Calculated properties

Crystal; Space group; System; Method; Remark; Result
MgLa2Al; Fm-3m; cell parameters taken from MgY2Al; GGA-PBEsol; -; minimum optical phonon frequency ω_min at the Γ point (imaginary modes negative) 144.2 cm-1
V2MoS5Te; P3m1; cell parameters taken from W2MoS5Te; HSE06+D3(BJ); -; calculated band-gap energy 0.00 eV
La2Al2SeS3; Pm; -; r2SCAN meta-GGA; -; max. Γ phonon freq. (computed cell) 404.7 cm-1
BaNi2P2; I4/mmm; biaxial ε∥ = +2.4%, (001) plane; GGA-PBEsol; -; minimum optical phonon frequency ω_min at the Γ point (imaginary modes negative) 72.18 cm-1
Y3Co2Ni; P4/mmm; -; HSE06 hybrid DFT; -; magnetic moment 0.23 μB per atom
AgMn2GaTe4; I-42m; -; GGA-PBEsol; without LO-TO splitting; highest optical phonon frequency at Γ 204 cm-1
CuAg8; I4/mmm; -; LDA+SOC; doubtful; near-Fermi-level density of states (DOS, window half-width ≈ 0.2 eV) 0.258 states/eV per atom
ZrTiNSe; P-6m2; -; GGA-PBEsol; -; electron-phonon resistivity at 300 K 23.9 micro-ohm cm
CsCl-type TiCo; -; biaxial ε∥ = +3%, (110) plane; GGA-PBEsol; without LO-TO splitting; highest optical phonon frequency at Γ 232 cm-1
BaCo2Sb2; Fmmm; -; SCAN+rVV10; -; magnetic moment 0.38 μB per atom
CoPSe; P213; on the lattice of RhPSe; HSE06 hybrid DFT; -; "average nearest-neighbour interatomic distance 2.335 angstrom; ⟨dNN⟩ (Co site, 6-fold coordination) 2.419 angstrom"
Sr4CdHgAs4; Cm; biaxial ε∥ = -0.5%, (001) plane; r2SCAN meta-GGA; -; cell volume per atom 28.8 Å3/atom
BaCaPd2O6; Amm2; -; r2SCAN+D3(BJ); without LO-TO splitting; highest optical phonon frequency at Γ 648 cm-1
Mg5InAl; P4/mmm; -; r2SCAN meta-GGA; -; cell volume per atom 23.2 Å3/atom
Cd2SePo; I-42d; -; HSE06 hybrid DFT; -; calculated band-gap energy 0.61 eV
MgAgP; P4/nmm; -; HSE06 hybrid DFT; -; minimum optical phonon frequency ω_min at the Γ point (imaginary modes negative) 60.57 cm-1